Compound, Space group, System, Theory, Remark, Result
Fe5Ni, "R-3m, No. 166", (11-20)-plane biaxial strain: +1.6%, MEAM (force field), -, V/N 13.7 A^3/atom
Al2CS, "P3m1, No. 156", lattice parameters set to Ga2CS values, PET-OMat-S (machine-learned potential), -, "elastic modulus C44 36.27 GPa; νH 0.161; speed of sound (longitudinal, polycrystalline) 7.161 km/s; polycrystalline shear wave velocity 4.550 km/s; elastic Debye temperature θD 585.0 K"
BAlAsSb, "R3m, No. 160", -, PBE+D3, without LO-TO splitting, highest phonon wavenumber at q = 0 (without LO–TO splitting) 590 1/cm
Hg6Si2O7, C2/m, "+2% biaxial strain in the (010) plane, other dimensions held", DFT (PBEsol), doubtful, strain energy 10.09 meV atom⁻¹
ordered Ta0.25Nb0.75C, "Cmmm, No. 65", lattice parameters set to TaNb3N4 values, RPBE, -, density of electronic states g(E) within roughly 0.2 eV on either side of the Fermi level 0.330 states/eV per atom
YSc2In2N5, "Immm, No. 71", (100)-plane biaxial strain: +1%, DFT (PBEsol), -, unit-cell parameter a 3.271 Å; b 4.721 Å; unit cell dimension c 16.31 Å; density 6.309 g/cm³; average nearest-neighbour interatomic distance 2.280 Å; shortest N–neighbor distance in the first coordination shell 2.243 Å
TaAs, "I4_1md, No. 109", "(001) biaxial strain, ε∥ = -2.25%, ε⊥ = 0", DFT-LDA, -, lowest ω_opt(Γ) (< 0 if imaginary) 134.2 1/cm
Mg3Hg2ZnSe6, P3m1, -, rVV10+SOC, -, E_form -0.77 eV/atom